DFT results

Task: estimate the Boltzmann equation in the hybrid HSE06 result for tetragonal ordered Sn₀.₂₅Ge₀.₂₅Si₀.₅ [I4̄2d].
Answer: wave-like tunneling fraction of κ_L at room temperature from the Boltzmann transport equation with HSE06 0.35 %, highest-to-lowest directional ratio of lattice thermal conductivity κ_l at room temperature obtained by solving the BTE with HSE06 1.12, LTC in the most thermally resistive direction at room temperature from the phonon Boltzmann equation at the HSE06 level 52.78 W m⁻¹ K⁻¹, avg. phonon linewidth/frequency (300 K, BTE, HSE06) 0.18 % and κ_l,avg (HSE06, T = 300 K) 57.0 W m⁻¹ K⁻¹

Task: estimate the Boltzmann equation in the hybrid HSE06 result for langasite Ba₃Fe₃NbSi₂O₁₄.
Answer: wave-like tunneling fraction of κ_L at room temperature from the Boltzmann transport equation with HSE06 21.42 % and avg. phonon linewidth/frequency (300 K, BTE, HSE06) 3.00 %